Computed values

InTi3Se6 in P-3m1 / r2SCAN+rVV10 / λ at the reflectance dip: 500 nm / reflectance at the dip: 29 %